Within HSE06+D3, a free-standing 2D crystal of In4S2Se3Te in Pm (1L nanosheet) is found to have a calculated Eg^dir of 1.361 eV.
Within DFT (PBEsol), Pt substituting for Pd in V6PdSb in Pm-3 (1 in 4) is found to have an a-axis length of 4.820 Å, an average bond length at the dopant site (12 nearest neighbors) of 2.676 Å and a ΔV/V (per-atom volumes) of -0.002 %.
A neutral Au vacancy (site 3 of 3) in Sr2Au4InGa3 in P-4m2 (30-atom cell, from the pure elements) was studied in r2SCAN+SOC (remark: doubtful: it includes the strain energy of another functional's geometry), where its formation energy equals 1.53 eV.
Neutral interstitial hydrogen (H_{i}) in Al3AsN2 in P63mc (48-atom host supercell) was studied in DFT (PBEsol), where its N(E) within ~0.4 eV of EF equals 0.107 states/eV per atom.
CrMo2N4V(11-20) in P3m1 (thickness t = 4.2 Å) was studied in DFT (PBEsol), where its N(E) within ~0.2 eV of EF equals 0.719 states/eV per atom.
A (001)-cut slab of MgNaO2Rb (with a thickness of about 9 Å, orientation given in the ordered crystal's own axes) was studied in MVS, where its electron affinity χ equals 1.07 eV.
A (110) film of ZrTaRu (about 11 Å thick, with Co for the outermost Ru) was studied in hybrid DFT (HSE06) (remark: doubtful), where its work function equals 3.91 eV.
Within SevenNet-0+D3(BJ) (machine-learned potential), a neutral arsenic monovacancy (VAs) in AsITe in C2/m (36-atom supercell, elemental reference states) is found to have a formation energy of 0.56 eV.
Within DFT (PBEsol), NaLiScSbS4 in P2/m is found to have an electron effective mass m* of 0.75 m_0.
P substituting for Se (site 1 of 3) in PdSe6Cl2 in P21/c (1 in 24) was studied in rVV10, where its cell spin magnetic moment equals 1 μ_B and its highest spin magnetic moment among all atomic sites equals 0.362 μ_B.
Within DFT (PBEsol), the (100) surface of Rh4Zn3Sb in I4/mmm (8.6 Å film) is found to have a work function of 4.76 eV.
A neutral N interstitial in Fe2CoGa in P4/mmm (32-atom cell) was studied in DFT (r2SCAN), where its maximum atomic displacement in the host lattice equals 0.104 Å.
Manganese on the tin site (MnSn) (next to 1 Ge and 3 Sn) in Ge7Sn5 in P3 (1 out of 15) was studied in HSE12, where its N(E) within ~0.4 eV of EF equals 0.124 states/eV per atom, its spin polarization near EF equals 5.97 %, its cell spin magnetic moment equals 4.14 μ_B and its highest spin magnetic moment among all atomic sites equals 4.321 μ_B.
A neutral platinum antisite on the calcium site (PtCa) in CaPt2Y in P4/mmm (32-atom supercell, elemental reference states) was studied in DFT (r2SCAN), where its formation energy equals 1.79 eV.
Within DFT (r2SCAN), Cs4SSe in R-3m is found to have an a-axis length of 5.869 Å and a c-axis lattice parameter of 28.79 Å.
C2TiW in P31m was studied in MACE-MPA-0 (machine-learned potential), where its ΔEf equals -0.04 eV per atom.
PtS4Se2Ti2 in Cm was studied in r2SCAN+D3(BJ) (remark: doubtful), where its electron effective mass m* equals 1.32 m_0.
Within hybrid DFT (HSE06), a neutral aluminum antisite on the copper site (AlCu) in Al3Cu2Hf3Rh in P31m (54-atom supercell, elemental reference states) (remark: doubtful: it includes the strain energy of another functional's geometry) is found to have a formation energy of -0.63 eV.
Arsenic on the selenium site (AsSe) (site 2 of 2) in Pb3SSeTe in P3m1 (1 out of 6) was studied in DFT (LDA) (remark: doubtful: it includes the strain energy of another functional's geometry), where its substitution energy equals 1.44 eV.
Iron on the nickel site (FeNi) (16-fold site) in AuBe5-type Ni5U (1 out of 20) was studied in DFT (PBEsol) (remark: doubtful: the moment doesn't fit the electron count, so bands are partly filled on this k-mesh), where its cell spin magnetic moment equals 2.143 μ_B and its highest spin magnetic moment among all atomic sites equals 2.456 μ_B.
Within vdW-DF-cx, a neutral potassium interstitial (K_{i}) in GeKRbZn in Amm2 (32-atom supercell, elemental reference states) (remark: doubtful: it includes the strain energy of another functional's geometry) is found to have a formation energy of 1.40 eV.
Within DFT (PBEsol), the (10-11) surface of Y4Zr3O12 in R-3 (9.6 Å film) is found to have an electron affinity χ of 1.73 eV.
Co5MnNi4 in Pmmm was studied in PBEsol+DMFT, where its calculated E_gap equals 0.00 eV.
Within DFT (PBEsol), a neutral As interstitial in Sc4PAsSb2 in P2/m (32-atom cell, from the pure elements) is found to have a formation energy of 1.99 eV.